Simulation summary

r2SCAN-D4/SMD//B3LYP-D4 run on wet-etch step in which aqueous OH⁻ breaks the Ge-Si bond of the SiGe cluster model Ge(SiH3)(OH)2-SiH3, with 1 more explicit water and 1 M etchant, adduct-forming associative path (remark: this method missed its lab check; with so few waters the separated reactants lie too high, so the etchant seems too reactive) finished: G_rel of the product complex (25 °C, reference: infinitely separated reactants) = -36.2 kJ/mol
r2SCAN-D4/SMD//B3LYP-D4 run on breaking of the Sc-O bond by aqueous F⁻ in scandium silicate modeled as the cluster Sc(OH)2(H2O)-OSi(OH)3, explicit solvation by 3 further H2O, 1 mol dm⁻³ etchant, mechanism in which the metal first coordinates the new ligand (remark: this method missed its lab check; includes the metal's uptake of water; the metal may hold too few waters; forms with a further bridge, which can be much lower, were left out) finished: G_rel of the product complex (25 °C, reference: infinitely separated reactants) = -55.0 kJ/mol
ωB97M-V/C-PCM//B3LYP-D4 run on NH3-promoted aqueous-phase hydrolysis of the W-O linkage in the WO2(OH)-OWO2OH cluster representing WO3, 1 M etchant, +3 explicit H2O, hydrolytic cleavage (remark: this method missed its lab check; includes the metal's uptake of water; the metal may hold too few waters; forms with a further bridge, which can be much lower, were left out) finished: G_rel of the product complex (25 °C, reference: infinitely separated reactants) = -77.2 kJ/mol
r2SCAN-D4/SMD//B3LYP-D4 run on hydrolysis of the Sc–N bond in the ScN cluster model Sc(OH)2(H2O)-NHSc(OH)2(H2O) by H2O in aqueous solution, hydrolysis in pure H₂O, 3 explicit waters in addition to the reactants (remark: this method missed its lab check; includes the metal's uptake of water; the metal may hold too few waters; forms with a further bridge, which can be much lower, were left out) finished: G_rel of the product complex (25 °C, reference: infinitely separated reactants) = -128.5 kJ/mol
r2SCAN-D4/SMD//B3LYP-D4 run on aqueous cleavage of the Si-Sb bond of SiF3-SbH2 (a cluster model of antimony-doped silicon) by HF, 3 additional explicit H₂O, etchant at 1 mol L⁻¹, associative reaction path (remark: this method missed its lab check) finished: G_rel of the product complex (25 °C, reference: infinitely separated reactants) = -73.7 kJ/mol
PBE0-D3(BJ)/SMD//B3LYP-D4 run on aqueous cleavage of the Si-C bond of SiF3-CH2SiH3 (a cluster model of SiC or SiCO) by water (helped by ethylenediamine), 3 additional explicit H₂O, etchant at 1 mol L⁻¹, associative reaction path (remark: this method missed its lab check) finished: G_rel of the product complex (25 °C, reference: infinitely separated reactants) = -108.0 kJ/mol
PBE0-D3(BJ)/SMD//B3LYP-D4 run on the aqueous cleavage of the Ti-N bond of TiF3-NH2 (a cluster model of the oxidised surface of a nitride of Ti) by H3PO4, 3 further explicit waters, etchant at 1 mol/L, a path on which the metal first binds the new group (remark: this method missed its lab check; includes the metal's uptake of water; the metal may hold too few waters) finished: G_rel of the product complex (25 °C, reference: infinitely separated reactants) = -132.8 kJ/mol
ωB97M-V/C-PCM//B3LYP-D4 run on aqueous cleavage of the Si-O bond of Si(OSi(OH)3)2(OH)-OSi(OH)3 (a cluster model of SiO2) by H3PO4, 3 additional explicit H₂O, etchant at 1 mol L⁻¹, associative reaction path (remark: this method missed its lab check) finished: G_rel of the product complex (25 °C, reference: infinitely separated reactants) = 22.7 kJ/mol